Computed values

Q: What does LAK give for Mn<sub>2</sub>NiMg<sub>3</sub> (P4/mmm)?
A: The electronic DOS in a window of about ±0.2 eV centered on the Fermi energy is 0.530 states/eV per atom, the degree of spin polarisation around E<sub>F</sub> is -34.77 % and the largest on-site spin moment is 3.904 μ_B.

Q: What does r2SCAN meta-GGA give for TiAu<sub>2</sub> (I4/mmm) (under biaxial strain of +1.5% in the (110) plane, other dimensions fixed)?
A: The electronic DOS in a window of about ±0.2 eV centered on the Fermi energy is 0.471 states/eV per atom, the average Fermi velocity is 3.374 10⁵ m/s, the degree of spin polarisation around E<sub>F</sub> is 43.85 %, the largest on-site spin moment is 0.490 μ_B, the strain energy is 8.560 meV per atom and the average in-plane stress (tensile positive) is 5.396 GPa.

Task: estimate the MS-PBEl result for TiPdHg2 (P4/mmm) (remark: not the ground state).
Answer: electronic DOS in a window of about ±0.2 eV centered on the Fermi energy 0.762 states/eV per atom, degree of spin polarisation around E<sub>F</sub> 30.61 % and largest on-site spin moment 1.297 μ_B

Task: estimate the r2SCAN meta-GGA result for Ti<sub>2</sub>CrCoPt<sub>2</sub>Al<sub>2</sub> (Pmmm) ([100] axis strained uniaxially by +0.75%) (remark: doubtful).
Answer: electronic DOS in a window of about ±0.2 eV centered on the Fermi energy 0.329 states/eV per atom, degree of spin polarisation around E<sub>F</sub> 93.49 % and largest on-site spin moment 1.507 μ_B